DFT results

1. Pt₃Ru₅ (space group C2/m): MACE-MPA-0 (machine-learned potential) atomic volume 14 Å^3/atom
2. AuPd₃Lu (space group Cm): PBEsol atomic volume 17 Å^3/atom
3. Ce4Cu4O4Te3S (space group I4mm): SevenNet-0 (machine-learned potential) atomic volume 19 Å^3/atom
4. PtIrZr₂Si₂ (space group Pmn2₁): PET-OMAD-S (machine-learned potential) atomic volume 16 Å^3/atom
5. In4AlSb5 (space group I-4m2): PET-OMat-S (machine-learned potential) atomic volume 35 Å^3/atom
6. Al₄Co₅Ti (space group P4/mmm): r2SCAN (remark: doubtful) atomic volume 12 Å^3/atom
7. IrFeRuSi (space group F-43m): PET-OMat-S (machine-learned potential) atomic volume 13 Å^3/atom
8. Al₂PBi (space group I-42d): B3PW91 atomic volume 26 Å^3/atom
9. Co21NiPt2 (space group Immm): EAM (force field) atomic volume 11 Å^3/atom
10. HfBe₂ (space group P6/mmm): PBEsol atomic volume 13 Å^3/atom
11. Zn₂PtPd₂O₈ (space group C2/m): MACE-MPA-0 (machine-learned potential) atomic volume 12 Å^3/atom
12. GaPtV (space group I4mm): r2SCAN+SOC atomic volume 14 Å^3/atom